Calculations on the gas-phase reaction In(CH₃O)₂(CH₃) + CH₃OH → In(CH₃O)₃ + CH₄ with CCSD(T)//ωB97X-D3(BJ) (remark: the same calculation in ωB97M-V missed its lab check on activation energies; its basis overbinds saddles with such heavy atoms, so the barrier is probably too low) yield an activation enthalpy at 298 K (from separated reactants, singlet path) of 68.8 kJ/mol. With ωB97M-V//ωB97X-D3(BJ), we obtain for the gas-phase abstraction reaction of Ta(CH₃)₃Cl₂ with OH to give Ta(CH₂)(CH₃)₂Cl₂ and H₂O (remark: this method missed its lab check on activation energies) an activation enthalpy at 298 K (from separated reactants, doublet path) of -34.6 kJ/mol. Calculations on the gas-phase protolysis WCl6 + (CH3)3CNH2 → W((CH3)3CNH)Cl5 + HCl with ωB97M-V//ωB97X-D3(BJ) (remark: this method missed its lab check on activation energies) yield an activation enthalpy at 298 K (from separated reactants, singlet path) of 81.1 kJ/mol. Calculations on the gas-phase abstraction Rh(EtCp)(CO)2 + Cl → Rh(cyclo[C(CH2CH2)CHCHCHCH])(CO)2 + HCl with r²SCAN-D4//ωB97X-D3(BJ) (remark: the same calculation in ωB97M-V missed its lab check on activation energies; the saddle lies below the separated products) yield an activation enthalpy at 298 K (from separated reactants, doublet path) of -45.8 kJ/mol. Calculations on the gas-phase oxidative addition NbHCp2 + NH3 → NbH2(NH2)Cp2 with PBE0-D3(BJ)//ωB97X-D3(BJ) (remark: the same calculation in ωB97M-V missed its lab check on activation energies) yield an activation enthalpy at 298 K (from separated reactants, triplet path) of 190.8 kJ/mol. Calculations on the homogeneous gas-phase abstraction Ru(C4H6)(C6H5C2H5) + NH₂ → Ru(cyclo[C(CH₂CH₂)CHCHCHCHCH])(CH₂CHCHCH₂) + NH₃ (PhEt: ethylbenzene) with r²SCAN-D4//ωB97X-D3(BJ) (remark: the same calculation in ωB97M-V missed its lab check on activation energies) yield an activation enthalpy at 298 K (from separated reactants, doublet path) of 10.8 kJ/mol. Calculations on the gas-phase reaction CoCp(CO)2 + SiH(OSiH3)3 → CoH(CO)2 + Si(OSiH3)3(cyclo[CHCHCHCHCH]) (second reactant: a molecular model of a hydride; surface modeled: silica) with PW6B95-D3(BJ)//ωB97X-D3(BJ) (remark: not checked against measurements; the saddle lies below the separated products) yield an activation enthalpy at 298 K (from separated reactants, triplet path) of 132.1 kJ/mol. Calculations on the gas-phase addition MoO2Cl2 + SiH3N(CH3)2 → MoO(N(CH3)2)(SiH3O)Cl2 with r²SCAN-D4//ωB97X-D3(BJ) (remark: not checked against measurements) yield an activation enthalpy at 298 K (from separated reactants, singlet path) of 3.3 kJ/mol. With CCSD(T)//ωB97X-D3(BJ), we obtain for the gas-phase addition MoO2Br2 + H2S → MoO(OH)(SH)Br2 (remark: not checked against measurements; its basis overbinds saddles with such heavy atoms, so the barrier is probably too low) an activation enthalpy at 298 K (from separated reactants, singlet path) of 93.3 kJ/mol. Calculations on the gas-phase insertion SiCl(CH3)3 + GeH2 → CH3Si(CH3)2GeH2Cl with ωB97M-V//ωB97X-D3(BJ) (remark: this method missed its lab check on activation energies) yield an activation enthalpy at 298 K (from separated reactants, singlet path) of 21.6 kJ/mol. Calculations on the gas-phase protolysis Ni(dmap)2 + CH3OH → Ni(CH3O)(dmap) + Hdmap (Hdmap: 1-dimethylamino-2-propanol, dmap: 1-dimethylamino-2-propoxide) with r²SCAN-D4//ωB97X-D3(BJ) (ωB97X-V for some structures) (remark: the same calculation in ωB97M-V missed its lab check on activation energies; the saddle lies below the separated products) yield an activation enthalpy at 298 K (from separated reactants, triplet path) of -29.8 kJ/mol. With r²SCAN-D4//ωB97X-D3(BJ), we obtain for the gas-phase oxidative addition Rh(C₂H₄)₂(acac) + SiH₂Cl₂ ⟶ Rh(SiH₂Cl)(C₂H₄)₂Cl(acac) (acac: acetylacetonate) (remark: the same calculation in ωB97M-V missed its lab check on activation energies; part of the path wasn't followed, so the barrier may be higher) an activation enthalpy at 298 K (from separated reactants, singlet path) of 52.2 kJ/mol. Calculations on the gas-phase protolysis SiH(N(CH3)2)3 + HBr → SiBr(N(CH3)2)3 + H2 with PW6B95-D3(BJ)//ωB97X-D3(BJ) (remark: the same calculation in ωB97M-V missed its lab check on activation energies) yield an activation enthalpy at 298 K (from separated reactants, singlet path) of 84.4 kJ/mol. With PBE0-D3(BJ)//ωB97X-D3(BJ), we obtain for Cu(iPr-amd) + O → Cu(CH₃CH(CH₃)NC(CH₂)NCH(CH₃)CH₃) + OH in the gas phase (iPr-amd: N,N'-diisopropylacetamidinate) (remark: the same calculation in ωB97M-V missed its lab check on activation energies; the saddle lies below the separated products) an activation enthalpy at 298 K (from separated reactants, triplet path) of -143.1 kJ/mol. Calculations on the formation of V(SiClF₂)Cl₃ from VCl₄ and SiF₂ via gas-phase insertion with ωB97M-V//ωB97X-D3(BJ) (remark: this method missed its lab check on activation energies) yield an activation enthalpy at 298 K (from separated reactants, doublet path) of -2.5 kJ/mol. With ωB97M-V//ωB97X-D3(BJ), we obtain for the gas-phase insertion Sn(CH3)4 + SiCl2 → Sn(SiCl2CH3)(CH3)3 (remark: this method missed its lab check on activation energies) an activation enthalpy at 298 K (from separated reactants, singlet path) of 52.3 kJ/mol.